Calculated properties

GaAsO3 [R3m, no. 160] / HSE06 / calculated smallest direct gap: 5.241 eV
PbBiVO5 [P-1], at 7.5 GPa / HSE06 / calculated smallest direct gap: 3.905 eV
NaIBr2 [R-3m] / TASK / calculated smallest direct gap: 2.113 eV
Li7TaO6 [R3, no. 146] / DD-RSH-CAM / calculated smallest direct gap: 8.292 eV
B5P2AsBi2 [C2, no. 5], P = 20 GPa / PBEsol / calculated smallest direct gap: 1.411 eV
MgCdTe2 [P-4m2, no. 115], P = 0.5 GPa / LDA / calculated smallest direct gap: 1.264 eV
CdScGaSe2Te2 [C2] / LDA / calculated smallest direct gap: 1.431 eV
Al6PAs2Sb3 [P3m1, no. 156] / HISS+SOC / calculated smallest direct gap: 1.214 eV